Calculated properties

rev-vdW-DF2 gives the elementary step cyclo[C(CH₂CH₃)(SiI₂)CHCHCHCH]* → cyclo[C(CH₂CH₃)(SiI)CHCHCHCH]* + I* over Si-terminated IrSi(011) (lattice parameters b < a < c) a length of the breaking Si-I bond in the transition state of 3.13 angstrom, a TS imaginary mode frequency with a frozen slab (absolute value) of 22 cm-1, a net atomic Bader charges summed over the adsorbate in the transition state of -0.70 e and a zero-point vibrational energy correction to the forward reaction barrier of -0.01 eV.
rev-vdW-DF2 gives the elementary step SiHI* → SiH* + I* at the Ni/Si-terminated (111) surface of NiSi a length of the breaking Si-I bond in the transition state of 2.90 angstrom, a TS imaginary mode frequency with a frozen slab (absolute value) of 118 cm-1, a net atomic Bader charges summed over the adsorbate in the transition state of -0.25 e and a zero-point vibrational energy correction to the forward reaction barrier of -0.03 eV.
rev-vdW-DF2 predicts that the decomposition of the SiI adsorbate to I and Si adatoms on copper (111) (remark: the saddle is mainly another motion than the bond's breaking) has a length of the breaking Si-I bond in the transition state of 2.54 angstrom, a TS imaginary mode frequency with a frozen slab (absolute value) of 30 cm-1, a net atomic Bader charges summed over the adsorbate in the transition state of 0.14 e and a zero-point vibrational energy correction to the forward reaction barrier of -0.01 eV.
rev-vdW-DF2 gives *SiH₂I → *SiH₂ + *I on CoSi₂(111) (Si-terminated) a length of the breaking Si-I bond in the transition state of 2.80 angstrom, a TS imaginary mode frequency with a frozen slab (absolute value) of 30 cm-1, a net atomic Bader charges summed over the adsorbate in the transition state of 0.01 e and a zero-point vibrational energy correction to the forward reaction barrier of -0.01 eV.
rev-vdW-DF2 gives SiI₃CH₃* dissociation to SiI₂CH₃* + I* on Si-terminated PtSi(011) (cell axes ordered b < a < c) a length of the breaking Si-I bond in the transition state of 2.67 angstrom, a TS imaginary mode frequency with a frozen slab (absolute value) of 52 cm-1, a net atomic Bader charges summed over the adsorbate in the transition state of -0.11 e and a zero-point vibrational energy correction to the forward reaction barrier of -0.04 eV.
rev-vdW-DF2 gives SiCl₂I* decomposition to SiCl₂* + I* on the Si termination of C49-TiSi₂(021) in the a < c < b cell setting a length of the breaking Si-I bond in the transition state of 3.57 angstrom, a TS imaginary mode frequency with a frozen slab (absolute value) of 110 cm-1, a net atomic Bader charges summed over the adsorbate in the transition state of -0.69 e and a zero-point vibrational energy correction to the forward reaction barrier of -0.01 eV.
rev-vdW-DF2 gives surface decomposition of SiF₃I* to SiF₃* + I* on the Si termination of tetragonal-phase MoSi₂(112) a length of the breaking Si-I bond in the transition state of 2.54 angstrom, a TS imaginary mode frequency with a frozen slab (absolute value) of 75 cm-1, a net atomic Bader charges summed over the adsorbate in the transition state of -0.26 e and a zero-point vibrational energy correction to the forward reaction barrier of -0.02 eV.
rev-vdW-DF2 gives the elementary step SiHI* → SiH* + I* at the Co/Si-terminated (100) surface of CoSi a length of the breaking Si-I bond in the transition state of 3.62 angstrom, a TS imaginary mode frequency with a frozen slab (absolute value) of 26 cm-1, a net atomic Bader charges summed over the adsorbate in the transition state of -0.02 e and a zero-point vibrational energy correction to the forward reaction barrier of 0.04 eV.
rev-vdW-DF2 predicts that surface decomposition of SiClI* to SiCl* + I* on the Si termination of tetragonal-phase WSi₂(112) (remark: the saddle is mainly another motion than the bond's breaking) has a length of the breaking Si-I bond in the transition state of 2.62 angstrom, a TS imaginary mode frequency with a frozen slab (absolute value) of 17 cm-1, a net atomic Bader charges summed over the adsorbate in the transition state of -0.26 e and a zero-point vibrational energy correction to the forward reaction barrier of -0.01 eV.
rev-vdW-DF2 gives the reaction SiI3CH3* → SiI2CH3* + I* on Si-terminated Mo3Si(110) a length of the breaking Si-I bond in the transition state of 4.41 angstrom, a TS imaginary mode frequency with a frozen slab (absolute value) of 21 cm-1, a net atomic Bader charges summed over the adsorbate in the transition state of -0.68 e and a zero-point vibrational energy correction to the forward reaction barrier of -0.01 eV.
rev-vdW-DF2 gives the dissociation of adsorbed SiClI₂ into adsorbed SiClI and adsorbed I on the Ru/Si-terminated (110) surface of CsCl-type RuSi a length of the breaking Si-I bond in the transition state of 3.27 angstrom, a TS imaginary mode frequency with a frozen slab (absolute value) of 10 cm-1, a net atomic Bader charges summed over the adsorbate in the transition state of -0.06 e and a zero-point vibrational energy correction to the forward reaction barrier of -0.01 eV.
rev-vdW-DF2 gives SiI₄_ad → SiI₃_ad + I_ad on RhSi(011) (MnP-type, Si-terminated, axes b < a < c) (remark: it probably has a faster way to split; a reactant or product has no intact minimum) a length of the breaking Si-I bond in the transition state of 3.11 angstrom, a TS imaginary mode frequency with a frozen slab (absolute value) of 21 cm-1 and a net atomic Bader charges summed over the adsorbate in the transition state of -0.56 e.